DFT results

intermetallic Ni₅Pt₃ (space group P4/mmm, No. 123) by DFT-r2SCAN -> ρλ along the worst axis 8.84 ×10⁻¹⁶ Ω m², current spin polarization 31 %
Sr3Pd8Cu (space group R3m) by DFT-r2SCAN -> ρλ along the worst axis 24.7 ×10⁻¹⁶ Ω m²
intermetallic SrLa₅Zn₆ (space group Cmmm, No. 65) by DFT-r2SCAN -> ρλ along the worst axis 19.2 ×10⁻¹⁶ Ω m², current spin polarization -5 %
intermetallic LaYPd₃ (space group Cmcm, No. 63) by DFT-r2SCAN -> ρλ along the worst axis 31.6 ×10⁻¹⁶ Ω m²
Am2O2Cl (space group P-3m1) by DFT-r2SCAN -> ρλ along the worst axis 43.8 ×10⁻¹⁶ Ω m², current spin polarization 100 %
intermetallic Sc₅Ru₄Pt (space group P4/mmm, No. 123) by DFT-r2SCAN -> ρλ along the worst axis 11.6 ×10⁻¹⁶ Ω m²
Ba3BiTe2O9 (space group P-3m1) by DFT-r2SCAN -> ρλ along the worst axis 55.0 ×10⁻¹⁶ Ω m²
nickel copper zinc boride Ni₃Cu₃Zn₂B (space group P6̄2m, No. 189) by DFT-r2SCAN -> ρλ along the worst axis 13.0 ×10⁻¹⁶ Ω m²